| Compound | Space group | Method | Bulk elastic modulus [GPa] |
|---|---|---|---|
| ZnSnSe | P3m1, #156 | GGA-PBEsol | 58 |
| Nb6Cr | C2/m | GGA-PBEsol | 189 |
| LaCN2I | P21/m, #11 | PET-OMAD-S (machine-learned potential) | 56 |
| Ba2MgBi2 | Cmc21 | GGA-PBEsol | 29 |
| Ti6MoW3Al2 | I4mm | PET-OMat-S (machine-learned potential) | 145 |
| Y2Pt2Sn | Immm | GGA-PBEsol | 120 |
| ScPd4InGa2 | P4/mmm, #123 | MACE-MPA-0 (machine-learned potential) | 123 |
| KInO2 | Pna21, #33 | MACE-MPA-0+D3(BJ) (machine-learned potential) | 39 |
| antifluorite distrontium silicide | - | GGA-PBEsol | 31 |
| Li2ZnGeTe2Se2 | P1, #1 | GGA-PBEsol | 33 |
| Ag2AuTlTiS4 | P-42m, #111 | GGA-PBEsol | 47 |
| Nb2CoIr3 | R-3m | GGA-PBEsol | 294 |